First-principles data

crystal; system; method; remark; result
clean Ru(0001) surface; "surface Ru atom (bonded to 9 Ru, and to Al of the adsorbate; level with the adsorbate-free surface's top heavy atom; one of 2 alike) beside reacted AlCl3 (split into AlCl2 (on Ru) and Cl (on Ru)), surface coverage 0.99 nm⁻²"; r2SCAN ΔSCF on r2SCAN+rVV10 geometries; "its lab check passed, but had no case like this; other products may be lower"; "ruthenium 3d5/2 electron binding energy below the Fermi level after calibration against a single experimental peak 279.46 eV; Ru 3d5/2 binding energy shift relative to the substrate peak -0.53 eV; Ru 3d5/2 BE shift from the substrate line (initial-state part only) -0.49 eV; final-state relaxation term in BE(Ru 3d5/2) − BE(substrate Ru 3d5/2) -0.04 eV"
bare RuAl(110); "surface Ru atom (bonded to 6 Al and 4 Ru, and to C of the adsorbate; 0.1 Å above the adsorbate-free surface's top heavy atom) beside reacted COS (split into CO (on Ru) and S (on Al and Ru)), coverage 1.00 per nm²"; r2SCAN ΔSCF on r2SCAN+rVV10 geometries; "its lab check passed, but had no case like this; its calibration, in a metal, may not carry over; other products may be lower"; ruthenium 3d5/2 electron binding energy below the Fermi level after calibration against a single experimental peak 279.27 eV